Computed values

Compound & Case & Functional & Remark & Theoretical thin-slab band gap including surface states before the reaction [eV] & Highest occupied orbital energy E$_{HOMO}$ of the unreacted slab (vacuum level at zero) [eV] & E$_{LUMO}$ − E$_{vac}$ of the slab before reaction [eV] & Theoretical HOMO–LUMO gap of the thin slab after reaction (including surface states, any gaseous by-product removed) [eV] & Highest occupied orbital energy E$_{HOMO}$ of the reacted slab (vacuum level at zero, any gaseous product desorbed) [eV] & Slab LUMO energy relative to vacuum after the reaction step (any gaseous product removed) [eV] \\
\hline
α-cristobalite SiO2(101) with 4.9 single silanols per nm² & reaction Mg-O-H* + Sn(NMe2)4 → Mg-O-Sn(NMe2)3* + HNMe2 (next cycle's ligand exchange; following O-H* + MgCp2 → O-Mg(C5H5)* + CpH and then O-Mg(C5H5)* + H2O → O-Mg(OH)* + CpH; the grafted Mg is bonded to two O and one OH of the surface), 1.63 nm² cell & HSE06-D3(BJ)//r2SCAN+rVV10 & the reference surface relaxed to a lower form; the starting fragment isn't quite the equation's & 6.62 & -7.91 & -1.29 & 4.37 & -5.48 & -1.11 \\